## α-cristobalite SiO$_2$(101) surface with 4.9 single silanol groups/nm², reaction O-H* + SnMe(NMe2)3 → O-Sn(NMe2)3* + CH4 (first ligand exchange), computational cell spanning 1.63 nm^2
r2SCAN+rVV10 results
saddle-point distance R(H···C) of the bond formed in the reaction: 1.40 Å
saddle-point distance R(Sn···O) of the bond formed in the reaction: 2.22 Å
TS bond length of the scissile O-H bond: 1.21 Å
TS bond length of the scissile Sn-C bond: 2.44 Å
lower bound on the imaginary frequency of the transition state: 1233 1/cm